{"formula": "LaNaSe4Sr2", "sg": "P2/m, #10", "case": "-1% (001) biaxial strain", "xc": "vdW-DF", "mean atomic volume [A^3/atom]": 30.9}
{"formula": "BaCu2Mg2", "sg": "I4/mmm, #139", "xc": "PET-OMat-S (machine-learned potential)", "E_form [eV atom⁻¹]": -0.06}